Computed values

1. TaI2Cl3 [P-1], W_Ta, in equilibrium with the competing phases the host would decompose into: r²SCAN+rVV10 with HSE06 band edges formation energy with Fermi level at valence band top (charge +1) 0.74 eV, formation energy with Fermi level at valence band top (charge 0) 1.50 eV, formation energy with Fermi level at valence band top (charge -1) 3.54 eV
2. β-Ga2O3 [C2/m], S_O, 4i, frac. coords. 0.16 0 0.61, growth conditions minimizing the defect's E_form: r²SCAN with HSE06 band edges (remark: further charges may be stable) formation energy with Fermi level at valence band top (charge +4) -3.75 eV, formation energy with Fermi level at valence band top (charge +3) -2.24 eV, formation energy with Fermi level at valence band top (charge +2) -1.60 eV, formation energy with Fermi level at valence band top (charge +1) 0.11 eV, formation energy with Fermi level at valence band top (charge 0) 1.31 eV
3. 4H-SiC [P63mc], B_C-Va_Si associate: HSE06 (remark: B_C–v_Si can rearrange into a lower defect) net spin moment (charge -3) 0 μB
4. zinc-blende Ge0.5Si0.5, H_i: r²SCAN with HSE06 band edges transition level above valence band (+1/-1) 0.49 eV, transition level below conduction band (+1/-1) 0.61 eV
5. (110)-oriented Ti3P-type Nb3Si surface, Nb termination above Nb, Nb and Si: r2SCAN outer atoms move out from slab middle (Nb) -0.27 Å
6. α-PbO2-type MgF2, H_i: HSE06 transition level above valence band (+1/-1) 7.12 eV, transition level below conduction band (+1/-1) 2.54 eV
7. (100)-oriented Na2Pr4O2Cl9 surface [P21/m], 4 Cl termination above 2 Na: r2SCAN outer atoms move out from slab middle (Cl) 0.02 Å
8. Sr3LaRhO6 (strontium lanthanum rhodium oxide) [R-3c], (10-11) surface, a half-occupied layer of Rh termination above O, from the bulk band edges: HSE06 electron affinity 1.15 eV
9. monoclinic HfO2 [P21/c], Si_Hf-Si_Hf associate: HSE06 binding energy (positive if they attract) (Fermi level at the host's own trapped hole's level) 0.32 eV, binding energy (positive if they attract) (Fermi level at mid-gap) 0.69 eV, binding energy (positive if they attract) (between neutral defects) 0.69 eV
10. WCo7 [P-6m2], (10-10) surface, ending in 2 Co over 2 Co and WCo: r2SCAN work function 4.63 eV
11. AlF3 [Pm-3m], (210) surface, ending in half a plane of AlF2 over F: r2SCAN outer atoms move out from slab middle (Al) -0.83 Å
12. BaY2O4 (barium yttrium oxide) [Pnma], Va_O, on the 4c site with fractional coordinates (0.07, 0.25, 0.57): HSE06 (remark: further charges may be stable) emission width at 300 K (hole capture at charge +1) 0.58 eV